{"formula": "alpha-LiAlH4", "sg": "P21/c", "xc": "the RPA on two polymorphs (on r2SCAN's orbitals)", "RPA energy relative to the other polymorph [meV/atom]": 11}
{"formula": "cubic lead(II) fluoride", "xc": "the RPA on two polymorphs (on r2SCAN's orbitals)", "RPA energy relative to the other polymorph [meV/atom]": -9}